La3BiSe6(110) slab [Cmc2_1, orthorhombic], terminated by Se over La, from the bulk band edges by HSE06 => ionization potential 5.68 eV
IrGa3(111) slab [P4_2/mnm, tetragonal], terminated by a half layer of Ga over Ga, from the bulk band edges by HSE06 => ionization potential 4.58 eV
Sr5As2OS(001) slab [P4/mmm, tetragonal], terminated by Sr over As, from the bulk band edges by HSE06 => ionization potential 3.33 eV
Ag5SiO4 [Pnnm], (010) surface, ending in O over 2 O, from the bulk band edges by HSE06 => ionization potential 6.39 eV